First-principles data

rhombohedral ScGaN2 in No. 160 by HSE06 => formation energy -1.1 eV/atom
trigonal Ba2CdF6 in No. 164 by mBEEF => formation energy -3.6 eV/atom
orthorhombic HfS2 in No. 29 by TPSS (remark: doubtful: it includes the strain energy of another functional's geometry) => formation energy -1.5 eV/atom
tetragonal LiBrF4 in No. 82 by PBEsol => formation energy -1.7 eV/atom
tetragonal LaAu2Zn2 in No. 139 by r2SCAN => formation energy -0.6 eV/atom
orthorhombic Ni2Al in No. 36 by LDA => formation energy -0.4 eV/atom
Sr2In2O5 in P4/mmm by HSE06 => formation energy -2.0 eV/atom
Sr3PbTe4 in P4/mmm by LDA => formation energy -1.4 eV/atom
hexagonal MgAuAs in No. 186 by PET-OMAD-S (machine-learned potential) => formation energy -0.3 eV/atom
trigonal VAlC2 in No. 156 by optB88-vdW => formation energy 0.0 eV/atom
MgAgInSe3 in Cm by MACE-MPA-0 (machine-learned potential) => formation energy -0.7 eV/atom
trigonal Y3SbBi2 in No. 164 by LDA => formation energy -1.1 eV/atom
monoclinic SnSSe in No. 9 by PET-MAD-S 1.6 (machine-learned potential) => formation energy -0.4 eV/atom
tetragonal SrCuSF in No. 129 by PBEsol => formation energy -2.1 eV/atom
monoclinic Ba2La2Ag2SeS5 in No. 8 by PBEsol => formation energy -1.7 eV/atom
trigonal CsInBiH in No. 156 by PET-MAD-S 1.6 (machine-learned potential) => formation energy -0.4 eV/atom
cubic perovskite AgZnF3 by PBEsol => formation energy -1.7 eV/atom
rhombohedral KBiTe2 in No. 160 by r2SCAN => formation energy -0.7 eV/atom
cubic Mn2FeSn in No. 216 by r2SCAN => formation energy 0.1 eV/atom
orthorhombic La3YSb4 in No. 65 by PBEsol => formation energy -1.2 eV/atom
monoclinic CsRbAlGaS4 in No. 5 by vdW-DF2 => formation energy -1.4 eV/atom
Lu6CoRhNi4 in I4/mmm by r2SCAN => formation energy -0.5 eV/atom
monoclinic Li2ThGeSe4 in No. 10 by LDA => formation energy -1.2 eV/atom
monoclinic AlGa3N3P in No. 8 by r2SCAN+D3(BJ)-ATM => formation energy -0.6 eV/atom